{"formula": "Ni-Au-Zn-Cu compound Ni6Au3Zn2Cu", "sg": "C2/m", "xc": "PBEsol", "formation energy referenced to the P4/mmm phases of Ni2AuZn and Ni2AuCu [meV per atom]": 7.019, "isotropic Poisson ratio (VRH)": 0.349, "longitudinal wave velocity of the polycrystalline aggregate [km s⁻¹]": 4.675, "polycrystalline transverse sound velocity [km s⁻¹]": 2.252, "elastic Debye temperature θ_D [K]": 324.5}